DFT results

Within rev-vdW-DF2, Hf(NH3)I2 adsorbed on Hf/N-terminated HfN(100) is found to have a shortest bond from adsorbate Hf to surface N of 2.15 Å, a shortest bond from adsorbate Hf to surface Hf of 3.08 Å, a shortest bond from adsorbate I to surface Hf of 3.00 Å, a Hf-I bond length within the adsorbate of 2.89 Å, a Hf-N bond length within the adsorbate of 2.40 Å and a longest N-H bond length within the adsorbate of 1.03 Å.